Compound & Symmetry & Case & Functional & Result & expt. \\
\hline
Ba1 Na4 O3 & C2/m, #12 & element: Na, temperature: 600, vacancies: 2 & PET-MAD corrected by r2SCAN, by classical dynamics & log10 of Na's tracer diffusion coefficient (or its upper limit) at 600 K with 2% of its sites empty, in dynamics under a potential corrected by DFT -6.53 cm²/s; log ionic conductivity of Na (or its upper limit) at 600 K with 2% of its sites empty -1.09 log₁₀ of S/cm & - \\
Ge2 O14 Pb3 Ti3 Zn1 & P321, #150 & - & r2SCAN meta-GGA & energy of formation -2.2 eV/atom & - \\
F7 Sc1 Zr1 & P4₂nm, #102 & - & r2SCAN meta-GGA & density 3.58 g/cm³; cohesive energy 5.88 eV/atom & - \\
Al1 I1 O1 & Pca2₁, #29 & - & r2SCAN+D4 & volume 23 Å³/atom & - \\
β-HfB₂O₅ & - & - & r2SCAN meta-GGA & net moment 0.0 μB/atom & - \\
Na1 O4 Ti1 Y1 & P4̄2₁m, #113 & - & GW (G0W0 from r2SCAN) & calculated band gap 5.0 eV & - \\
In1 La1 O3 & Imma, #74 & - & r2SCAN meta-GGA & energy of formation -2.8 eV/atom & - \\
GaSb with 45% GaAs, doped with 10^19.89 cm⁻³ Zn, grown at 700 °C with anion share 0.55 & - & - & HSE (33% exact exchange) defect energies in mass action & log10 of the holes per cm³ 19.89; log10 of the compensating charge per cm³ 15.44; log10 of the solubility per cm³ 20.29; supersaturation -0.204 eV & - \\
Ca2 Cl1 P1 & I4₁/amd, #141 & - & r2SCAN+rVV10 & net moment 0.0 μB/atom & - \\
Bi1 K2 Li1 & P6₃/mmc, #194 & - & HSE06+D3 & net moment 0.0 μB/atom & - \\
S7 Sn4 Sr3 & Cm, #8 & - & r2SCAN+rVV10 & net moment 0.0 μB/atom & - \\
Ag1 Bi1 Te2 & R3̄m, #166 & - & r2SCAN+rVV10 & calculated band gap 0.0 eV & Ag1 Bi1 Te2 (rocksalt (B1), Fm-3m): band gap = 0.3 eV \\